Computed values

## Ga5Al3AsSb7 [Pmm2], neutral Ga vacancy (site 2 of 3), 32 atoms/cell
DFT-r2SCAN results
mean outward relaxation of the nearest neighbours around the defect: -0.190 Å
largest host-atom relaxation distance: 0.216 Å